Calculated properties

Stillinger-Weber (force field) gives Hg4SSeTe2 [R3m] a bulk modulus of 49 GPa.